Computed values

In the lab, In4Sn3O12 (phase not stated) shows an optical gap of 3.5 eV (film, 1e+21 carriers per cm³, 298 K, rough value, sputtered at room temperature, degenerate n-type, optical transmission). When Hg substituting for In (site 3 of 4) in In4Sn3O12 (space group P1) (1 in 8) is calculated with rev-vdW-DF2 (remark: doubtful), the computed widest gap near the Fermi level is 0.404 eV.